First-principles data

* HfSn3Se6S2, sheet, +0.75% biaxial strain in its plane: r2SCAN meta-GGA (remark: doubtful) hole conductivity effective mass (directional harmonic mean) 0.486 mₑ
* ordered MgS0.8Te0.2 in #160: PBE+D3(BJ) hole conductivity effective mass (directional harmonic mean) 0.449 mₑ